Calculated properties

We ran PET-MAD-S 1.6 (machine-learned potential) on ordered Mg$_{0.25}$Zn$_{0.75}$Te in I-42m (uniaxial [110] strain of +1.6%) and found that its E$_{strained}$ − E$_{unstrained}$ is 1.296 meV/atom and its tension-positive uniaxial stress is 0.864 GPa.

We ran DFT-PBEsol on Cu2S in P43212 (+0.5% uniaxial strain along [110]) and found that its E$_{strained}$ − E$_{unstrained}$ is 0.087 meV/atom and its tension-positive uniaxial stress is 0.411 GPa.

We ran CHGNet 0.3.0 (machine-learned potential) on a two-dimensional (2D) nanosheet of GeSb$_{2}$Te$_{4}$ (GST124) (in-plane ε$_{xx}$ = ε$_{yy}$ = +1%) and found that its E$_{strained}$ − E$_{unstrained}$ is 0.480 meV/atom and its mean normal membrane stress (tension positive) is 0.327 N/m.

When CoCu3 in R-3m (-4.5% biaxial strain in the (11-20) plane, other dimensions held) is calculated with MACE-MPA-0 (machine-learned potential), the E$_{strained}$ − E$_{unstrained}$ is 56.67 meV/atom and the average in-plane stress (tensile positive) is -20.03 GPa.

When CdInAlO4 in R3m (+1.5% biaxial strain in the (0001) plane, other dimensions held) is calculated with SevenNet-l3i5 (machine-learned potential), the E$_{strained}$ − E$_{unstrained}$ is 5.387 meV/atom and the average in-plane stress (tensile positive) is 4.368 GPa.

We ran MACE-MPA-0 (machine-learned potential) on a two-dimensional (2D) nanosheet of CoBrCl (in-plane ε$_{xx}$ = ε$_{yy}$ = +1%) and found that its E$_{strained}$ − E$_{unstrained}$ is 1.355 meV/atom and its mean normal membrane stress (tension positive) is 0.552 N/m.

We ran MACE-MPA-0+D3(BJ) (machine-learned potential) on MnSe (manganese selenide) in Cmc2$_{1}$ (uniaxial [010] strain of +1%) (remark: doubtful) and found that its E$_{strained}$ − E$_{unstrained}$ is 0.257 meV/atom and its tension-positive uniaxial stress is 0.325 GPa.

We ran SevenNet-l3i5 (machine-learned potential) on Al$_{2}$Ga$_{2}$GeO$_{8}$ in Cm (uniaxial [001] strain of +1%) and found that its E$_{strained}$ − E$_{unstrained}$ is 0.787 meV/atom and its tension-positive uniaxial stress is 2.313 GPa.

When ordered Hg$_{0.5}$Zn$_{0.5}$S in P3m1 (uniaxial [11-20] strain of +3%) is calculated with DFT-PBEsol, the E$_{strained}$ − E$_{unstrained}$ is 3.404 meV/atom and the tension-positive uniaxial stress is 1.676 GPa.

We ran SevenNet-l3i5 (machine-learned potential) on CoNiSi4 in C2/m (+2% biaxial strain in the (001) plane) and found that its E$_{strained}$ − E$_{unstrained}$ is 4.681 meV/atom and its average in-plane stress (tensile positive) is 2.908 GPa.

We ran PET-OMAD-S (machine-learned potential) on Al$_{2}$Cu$_{4}$Pt in R3m (uniaxial [0001] strain of +1.6%) and found that its E$_{strained}$ − E$_{unstrained}$ is 1.806 meV/atom and its tension-positive uniaxial stress is 2.710 GPa.

We ran Stillinger-Weber (force field) on 4H-ZnS in P63mc (+1% biaxial strain in the (0001) plane) and found that its E$_{strained}$ − E$_{unstrained}$ is 1.156 meV/atom and its average in-plane stress (tensile positive) is 0.921 GPa.